Calculations on KZnAuSe2 (space group Cmme) with optB88-vdW yield a volume of 26.6 A^3/atom.